DFT results

Calculations on Mg₂LaGdSc₄Pt₄ (space group C2/m, monoclinic) with hybrid DFT (HSE06) yield a calculated bandgap of 0.0 eV.
With DFT (r2SCAN), we obtain for KZnSb (space group P63/mmc) a heat of formation of -0.5 eV/atom.
With TASK, we obtain for LiScNiSi (space group F-43m) (-1.2% biaxial strain in the (001) plane) a calculated min. direct gap of 1.345 eV.
Calculations on TaBS (space group R-3m) with rVV10 yield a V/N of 14 Å3/atom.
Calculations on GaAlB3N5 (space group R3m) (at 5 GPa) with DFT (r2SCAN) (remark: without LO-TO splitting) yield a top zone-centre optical mode of 1255 cm-1.
Calculations on Au₂In (space group Cmc2₁, orthorhombic) with HISS (remark: doubtful: it relaxed to a cell whose proportions differ from the given one's by over 8%) yield a V/N of 20 Å3/atom.
With DFT (r2SCAN), we obtain for ZnMoN₂ (space group P6₃/mmc, hexagonal) (under biaxial strain of +0.5% in the (0001) plane) a unit cell dimension a of 2.924 Å, a lattice parameter c of 10.69 Å, a density ρ of 7.947 g/cm³, a mean NN distance of 2.138 Å, a minimum first-shell coordination distance d_min of Mo of 2.124 Å and a distance from molybdenum to the furthest atom in its first coordination sphere of 2.124 Å.
Calculations on Fr₂Li₃IBr₄ (space group Cm, monoclinic) with r2SCAN+D3(BJ)-ATM yield a heat of formation of -1.9 eV/atom.
Calculations on InBiSnS (space group R3m) with PET-OMat-S (machine-learned potential) yield a V/N of 34 Å3/atom.
With PET-MAD-S 1.6 (machine-learned potential), we obtain for Ba2CuO3 (space group Immm) (remark: without LO-TO splitting) a top zone-centre optical mode of 457 cm-1.
With DFT-PBEsol, we obtain for BaY (space group P-6m2) a heat of formation of 0.3 eV/atom.
Calculations on AgAuO₂ (space group Pmmm, orthorhombic) (constrained to the AgCuO₂ lattice) with DFT-PBEsol yield a N(E) within ~0.2 eV of E_F of 0.334 states/eV per atom, an average Fermi velocity of 3.685 10⁵ m/s and a direction-averaged ρλ of 18.69 10⁻¹⁶ Ω m².
Calculations on NaMgVO4 (space group Cmcm) with HSE06+BSE yield an electron–hole binding energy of the lowest direct excitonic state of 2.079 eV, an energy of the lowest optically active exciton of 3.452 eV and a n(589 nm) with excitonic effects of 1.944.
Calculations on Al₂S₃ (space group C2/m, monoclinic) (under biaxial strain of -1% in the (001) plane) with HSE06+D3(BJ) yield a calculated bandgap of 3.2 eV. When unstrained Al2S3 (α, P61) is measured, the band gap is 4.1 eV (300 K).
Calculations on Bi2VSbO8 (space group I-4) (at 10 GPa) with r2SCAN+D3(BJ)-ATM yield a relative permittivity ε_r (electronic contribution, averaged over directions) of 6.075, a n_∞ (orientational average) of 2.465 and a signed birefringence (n_ε − n_ω) of -0.097.
With DFT (r2SCAN), we obtain for anticotunnite Li₂O (-1% [010] uniaxial strain) a distance from oxygen to the furthest atom in its first coordination sphere of 2.067 Å and an average transverse strain of 0.129 %.